First-principles data

NbPtSi2 (space group Pmmm) by PBE => electronic density of states near the Fermi level (within about 0.2 eV) 0.582 states/eV per atom, Fermi velocity averaged over the Fermi surface 4.884 10⁵ m/s